DFT results

## single CO molecule on a free-standing h-BN monolayer with a pore formed by removing one six-membered ring and passivating each of the 6 edge atoms with one H
transition-state theory on rev-vdW-DF2 on r2SCAN+rVV10 geometries results
remark: not checked against measurements; rough, by a factor of ten or more; no tunnelling
log10 of the rate of crossing the barrier through the sheet in s⁻¹ (per opening, from the gas at 1 bar, 25 °C): -17.1
log10 of the rate of crossing the barrier through the sheet in s⁻¹ (per opening, from the gas at 1 bar, 400 °C): -4.7